Simulation summary

compound	space group	system	functional	remark	result
Y6SbTe3S2	C2/m	(010) surface, 12.3 Å film	r2SCAN	-	theoretical E_gap 0.00 eV
Ta3C2	R-3m	-	PET-OMat-S (machine-learned potential)	-	mean atomic volume 12.8 Å^3/atom
BaI4(100)	P-1, no. 2	23.0 Å thick	HISS	doubtful: it includes the strain energy of another functional's geometry	specific surface energy 0.13 J m-2
Ru5Co3	P3m1, no. 156	Mo dopant on a Ru site (site 4 of 5), 20% Mo substitution	PBEsol	-	lattice parameter a 2.653 Å; cell length c 16.48 Å; ⟨d⟩ from the doped site to its 12 NNs 2.655 Å; change in cell volume per atom 1.941 %